Computed values

Compound & Case & Theory & Remark & ¹⁷O C_Q [MHz] \\
\hline
InGaZnO₄ (amorphous, quench rate = 270 K/ps) & O atom (bonded to 1 In, 1 Ga and 1 Zn; 3.40 Å from the defect) at an O vacancy holding two H (charge +2; as one H on metal and a hydroxyl; the missing O was bonded to 2 In and 1 Ga; nearest metals Ga at 1.8 Å, In at 2.4 Å, Zn at 2.9 Å, In at 3.0 Å and In at 3.7 Å) & HSE06 on r2SCAN geometries & such values missed their lab check; a learned potential made the glass; the sign means little, as η is near 1 & 4.16 \\